First-principles data

- cubic Laves phase CuBe2, r2SCAN-relaxed structure: HSE ⟨vF⟩ 10.8 ×10⁵ m/s
- Mo3B2 in P4/mbm, r2SCAN-relaxed structure: LAK ⟨vF⟩ 6.17 ×10⁵ m/s
- Ti4P3 in I-43d, r2SCAN-relaxed structure: LAK ⟨vF⟩ 3.16 ×10⁵ m/s
- Hf2GaSb3 in P-4m2, r2SCAN-relaxed structure: GGA-PBEsol ⟨vF⟩ 6.62 ×10⁵ m/s
- Ir3Ge7 in Im-3m, r2SCAN structure: GGA-PBEsol ⟨vF⟩ 4.11 ×10⁵ m/s
- Hg in Im-3m, r2SCAN structure: HSE (remark: the lattice has imaginary phonons at 295 K in one or more functionals) ⟨vF⟩ 14.1 ×10⁵ m/s
- L12 TaRh3 in Pm-3m, r2SCAN structure: LAK ⟨vF⟩ 6.51 ×10⁵ m/s
- La3Sn7 in Cmmm, r2SCAN cell and atomic positions, with b > c > a: HSE ⟨vF⟩ 6.97 ×10⁵ m/s
- α-ThSi2-type LaSi2, r2SCAN-relaxed structure: r2SCAN + spin-orbit coupling ⟨vF⟩ 7.23 ×10⁵ m/s
- LuRu in Pm-3m, r2SCAN-relaxed structure: r²SCAN ⟨vF⟩ 7.69 ×10⁵ m/s
- HfIr3B4 in P63/m, r2SCAN-relaxed structure: r2SCAN + spin-orbit coupling ⟨vF⟩ 3.39 ×10⁵ m/s
- CaF2-type PtAl2, r2SCAN-relaxed structure: GGA-PBEsol ⟨vF⟩ 10.7 ×10⁵ m/s